{"formula": "Sn3Se4", "sg": "C2/m", "case": "(110) surface, 7.6 Å film", "xc": "PBEsol", "IP [eV]": 4.92}
{"formula": "Pd3PtGe2", "sg": "No. 15", "case": "point defect Si_Ge, 1/8 substitution", "xc": "PBEsol", "density of electronic states g(E) within roughly 0.4 eV on either side of the Fermi level [states/eV per atom]": 0.215}
{"formula": "Sr8Pd5Au", "sg": "No. 82", "case": "point defect K_Sr (next to 1 Au and 2 Pd), 1/16 substitution", "xc": "r²SCAN", "remark": "doubtful", "ΔE_sub [eV]": 0.99}
{"formula": "Ta4SnC2As", "sg": "P-6m2", "xc": "r2SCAN+SOC", "density of electronic states g(E) within roughly 0.2 eV on either side of the Fermi level [states/eV per atom]": 0.350}